Simulation summary

| Compound | System | Theory | Nearest-neighbour distance dNN of V (neighbour: O), charge +3 [angstrom] | Vanadium displacement from the lattice site in the +3 charge state [angstrom] | Nearest-neighbour distance dNN of V (neighbour: O), charge +2 [angstrom] | Vanadium displacement from the lattice site in the +2 charge state [angstrom] | Nearest-neighbour distance dNN of V (neighbour: O), charge +1 [angstrom] | Vanadium displacement from the lattice site in the +1 charge state [angstrom] |
|---|---|---|---|---|---|---|---|---|
| cubic SrTiO₃ | vanadium dopant on a Sr site | DD-RSH-CAM | 1.71 | 1.01 | 1.73 | 1.13 | 1.94 | 0.94 |